DFT results

| crystal | symmetry | system | method | result |
|---|---|---|---|---|
| trigonal CoPtRu₂Si₅ | P3m1 | - | LDA | density of states within about 0.2 eV of the Fermi energy 0.438 states/eV per atom |
| tetragonal LaW₂Si₂C | P4/mmm | - | PBEsol | density of states within about 0.2 eV of the Fermi energy 0.420 states/eV per atom |
| Hf2Sn2C3O | R-3m | at 15 GPa | HSE06 | density of states within about 0.2 eV of the Fermi energy 0.253 states/eV per atom; Hill-averaged shear modulus G_H 113.1 GPa; polycrystalline Young's modulus (Hill) 295.2 GPa; elastic constant C11 496.7 GPa; elastic constant C12 153.2 GPa; elastic constant C13 143.2 GPa |
| tetragonal PdZn₈ | I4/mmm | on the lattice of PdAu8 | SG4 | density of states within about 0.2 eV of the Fermi energy 0.381 states/eV per atom |
| cubic TiGa₇ | Fm3̄m | - | HSE06 | density of states within about 0.2 eV of the Fermi energy 0.483 states/eV per atom |
| cubic Hf₆NiPt | Pm3̄ | - | LDA | density of states within about 0.2 eV of the Fermi energy 1.102 states/eV per atom |
| BaAu | Pnma | +1.5% uniaxial strain along [010] | r2SCAN | density of states within about 0.2 eV of the Fermi energy 0.629 states/eV per atom; E(ε) − E(0) 0.444 meV atom⁻¹; uniaxial normal stress (compression negative) 0.290 GPa |
| Hf2PtS4Te2 | P3m1 | on the lattice of Hf2ZrS4Te2 | r2SCAN | density of states within about 0.2 eV of the Fermi energy 0.138 states/eV per atom |
| YTiPt2 | P4/mmm | on the lattice of YHfPt2 | LDA (VWN) | density of states within about 0.2 eV of the Fermi energy 0.861 states/eV per atom; Fermi-surface average of v_F 3.585 10⁵ m/s |
| ZrRuAs | P-62m | - | PBEsol | density of states within about 0.2 eV of the Fermi energy 0.646 states/eV per atom |
| orthorhombic CaPdAu | Imma | on the lattice of CaPdCu | PBEsol | density of states within about 0.2 eV of the Fermi energy 0.271 states/eV per atom |
| orthorhombic TiCoPtCu | Pmmm | at 6 GPa | r2SCAN | density of states within about 0.2 eV of the Fermi energy 0.234 states/eV per atom; Fermi-surface average of v_F 3.669 10⁵ m/s |